amorphous Sn74Si10Al9W7 oxide
functional: r²SCAN+rVV10
remark: a learned potential made the glass; this method failed its lab check; its conductivities tend to be low
600 K thermal conductivity by the Allen-Feldman (AF) method: 0.779 W m-1 K-1

a-Ta-Ga-Ti-O (cation ratio Ta:Ga:Ti = 52:26:22)
functional: r²SCAN+rVV10
remark: a learned potential made the glass; this method failed its lab check; its conductivities tend to be low
600 K thermal conductivity by the Allen-Feldman (AF) method: 0.892 W m-1 K-1

amorphous germanium-selenium (42 at.% Ge and 58 at.% Se)
functional: r²SCAN+rVV10
remark: a learned potential made the glass; this method failed its lab check; its conductivities tend to be low
600 K thermal conductivity by the Allen-Feldman (AF) method: 0.178 W m-1 K-1

a-SiC$_{0.641}$N$_{0.923}$ (3.017 g/cc)
functional: r²SCAN+rVV10
remark: a learned potential made the glass; this method failed its lab check; its conductivities tend to be low
600 K thermal conductivity by the Allen-Feldman (AF) method: 1.81 W m-1 K-1

amorphous B59N41 at 3.486 g/cm³
functional: r²SCAN+rVV10
remark: a learned potential made the glass; the glass is under strong stress; this method failed its lab check; its conductivities tend to be low
600 K thermal conductivity by the Allen-Feldman (AF) method: 3.87 W m-1 K-1

amorphous La54Al46 oxide
functional: r²SCAN+rVV10
remark: a learned potential made the glass; this method failed its lab check; its conductivities tend to be low
100 K thermal conductivity by the Allen-Feldman (AF) method: 0.389 W m-1 K-1
150 K thermal conductivity by the Allen-Feldman (AF) method: 0.534 W m-1 K-1
200 K thermal conductivity by the Allen-Feldman (AF) method: 0.636 W m-1 K-1
250 K thermal conductivity by the Allen-Feldman (AF) method: 0.706 W m-1 K-1
400 K thermal conductivity by the Allen-Feldman (AF) method: 0.815 W m-1 K-1
500 K thermal conductivity by the Allen-Feldman (AF) method: 0.848 W m-1 K-1

amorphous gallium-germanium-selenium (7 at.% Ga, 35 at.% Ge and 58 at.% Se)
functional: r²SCAN+rVV10
remark: a learned potential made the glass; this method failed its lab check; its conductivities tend to be low
600 K thermal conductivity by the Allen-Feldman (AF) method: 0.188 W m-1 K-1

amorphous Sn64Ga36 oxide
functional: r²SCAN+rVV10
remark: a learned potential made the glass; this method failed its lab check; its conductivities tend to be low
600 K thermal conductivity by the Allen-Feldman (AF) method: 0.978 W m-1 K-1

a-(Al$_{0.66}$La$_{0.22}$Y$_{0.12}$)$_{2}$O$_{3}$
functional: r²SCAN+rVV10
remark: a learned potential made the glass; this method failed its lab check; its conductivities tend to be low
600 K thermal conductivity by the Allen-Feldman (AF) method: 1.08 W m-1 K-1

amorphous germanium-selenium (15 at.% Ge and 85 at.% Se)
functional: r²SCAN+rVV10
remark: a learned potential made the glass; this method failed its lab check; its conductivities tend to be low
100 K thermal conductivity by the Allen-Feldman (AF) method: 0.120 W m-1 K-1
150 K thermal conductivity by the Allen-Feldman (AF) method: 0.126 W m-1 K-1
200 K thermal conductivity by the Allen-Feldman (AF) method: 0.129 W m-1 K-1
250 K thermal conductivity by the Allen-Feldman (AF) method: 0.130 W m-1 K-1
400 K thermal conductivity by the Allen-Feldman (AF) method: 0.132 W m-1 K-1
500 K thermal conductivity by the Allen-Feldman (AF) method: 0.132 W m-1 K-1

amorphous La-doped HfO$_{2}$ (10 cation % La)
functional: r²SCAN+rVV10
remark: a learned potential made the glass; this method failed its lab check; its conductivities tend to be low
600 K thermal conductivity by the Allen-Feldman (AF) method: 0.971 W m-1 K-1

amorphous Si68Al21Y11 oxide
functional: r²SCAN+rVV10
remark: a learned potential made the glass; this method failed its lab check; its conductivities tend to be low
100 K thermal conductivity by the Allen-Feldman (AF) method: 0.451 W m-1 K-1
150 K thermal conductivity by the Allen-Feldman (AF) method: 0.626 W m-1 K-1
200 K thermal conductivity by the Allen-Feldman (AF) method: 0.749 W m-1 K-1
250 K thermal conductivity by the Allen-Feldman (AF) method: 0.837 W m-1 K-1
400 K thermal conductivity by the Allen-Feldman (AF) method: 0.993 W m-1 K-1
500 K thermal conductivity by the Allen-Feldman (AF) method: 1.05 W m-1 K-1

amorphous Zr70Si30 oxide
functional: r²SCAN+rVV10
remark: a learned potential made the glass; this method failed its lab check; its conductivities tend to be low
600 K thermal conductivity by the Allen-Feldman (AF) method: 1.03 W m-1 K-1

amorphous Y45Ta24Ti22Sc9 oxide
functional: r²SCAN+rVV10
remark: a learned potential made the glass; this method failed its lab check; its conductivities tend to be low
100 K thermal conductivity by the Allen-Feldman (AF) method: 0.433 W m-1 K-1
150 K thermal conductivity by the Allen-Feldman (AF) method: 0.606 W m-1 K-1
200 K thermal conductivity by the Allen-Feldman (AF) method: 0.730 W m-1 K-1
250 K thermal conductivity by the Allen-Feldman (AF) method: 0.818 W m-1 K-1
400 K thermal conductivity by the Allen-Feldman (AF) method: 0.957 W m-1 K-1
500 K thermal conductivity by the Allen-Feldman (AF) method: 1.00 W m-1 K-1

a-Zn-Ga-O (cation ratio Zn:Ga = 52:48)
functional: r²SCAN+rVV10
remark: a learned potential made the glass; this method failed its lab check; its conductivities tend to be low
100 K thermal conductivity by the Allen-Feldman (AF) method: 0.475 W m-1 K-1
150 K thermal conductivity by the Allen-Feldman (AF) method: 0.606 W m-1 K-1
200 K thermal conductivity by the Allen-Feldman (AF) method: 0.690 W m-1 K-1
250 K thermal conductivity by the Allen-Feldman (AF) method: 0.747 W m-1 K-1
400 K thermal conductivity by the Allen-Feldman (AF) method: 0.836 W m-1 K-1
500 K thermal conductivity by the Allen-Feldman (AF) method: 0.863 W m-1 K-1

amorphous Zr44La22Si20Hf14 oxide
functional: r²SCAN+rVV10
remark: a learned potential made the glass; this method failed its lab check; its conductivities tend to be low
600 K thermal conductivity by the Allen-Feldman (AF) method: 0.905 W m-1 K-1